Simulation summary

Q: What does r²SCAN with semicore states give for an O atom (bonded to 2 In and 1 Ga at 1.87 to 2.20 Å) in InGaZnO₄ (amorphous) (melt-quench model no. 8, without defects) (remark: such values missed their lab check; a learned potential made the glass)?
A: The quadrupole coupling C_Q of ¹⁷O is 4.05 MHz.